We ran ωB97M-V/SMD//B3LYP-D4 with 12 explicit outer waters on the aqueous species Si(C2H3O2)2(OH)3⁻ (trigonal bipyramidal, singlet, ligand bound by 2 carboxyl O; ligand, in any protonation state: acetate) and found that its intrinsic atomic orbital charge summed over the explicit outer waters is -0.25 e.

When [Pb(H2PO4)(H2O)4]⁺ dissolved in water (roughly square pyramidal, singlet, ligand bound by 1 phosphoryl O, protonated at phosphoryl O ×2; ligand, in any protonation state: phosphate) is calculated with ωB97M-V/SMD//B3LYP-D4 with 12 explicit outer waters, the intrinsic atomic orbital charge summed over the explicit outer waters is 0.21 e.

We ran ωB97M-V/SMD//B3LYP-D4 with 12 explicit outer waters on aqueous [MnCl2(OH)(H2O)2]⁻ (trigonal bipyramidal, sextet) and found that its intrinsic atomic orbital charge summed over the explicit outer waters is -0.29 e.

When the aqueous species WF6⁻ (octahedral, S = 1/2) is calculated with ωB97M-V/SMD//B3LYP-D4 with 12 explicit outer waters, the intrinsic atomic orbital charge summed over the explicit outer waters is -0.10 e.

When aqueous [Pb(C4H4O6)(H2O)2] (square pyramidal, singlet, ligand bound by 1 alcohol OH and 2 carboxyl O, protonated at alcohol O and coordinated alcohol O; ligand, in any protonation state: L-tartrate) is calculated with ωB97M-V/SMD//B3LYP-D4 with 12 explicit outer waters, the intrinsic atomic orbital charge summed over the explicit outer waters is -0.18 e.

When the aqueous species CuF2(OH)(H2O)2⁻ (square pyramidal, doublet) is calculated with ωB97M-V/SMD//B3LYP-D4 with 12 explicit outer waters, the intrinsic atomic orbital charge summed over the explicit outer waters is -0.27 e.

When [Mg(NH2OH)(H2O)5]2+ in water (octahedral, singlet, ligand bound by 1 O on N, protonated at amine N; ligand, in any protonation state: hydroxylamine) is calculated with ωB97M-V/SMD//B3LYP-D4 with 12 explicit outer waters, the intrinsic atomic orbital charge summed over the explicit outer waters is 0.39 e.

We ran ωB97M-V/SMD//B3LYP-D4 with 12 explicit outer waters on [Cu(C4H4NO2)(H2O)4]⁺ dissolved in water (square pyramidal, doublet, ligand bound by 1 amide N; ligand, in any protonation state: succinimidate) and found that its intrinsic atomic orbital charge summed over the explicit outer waters is 0.34 e.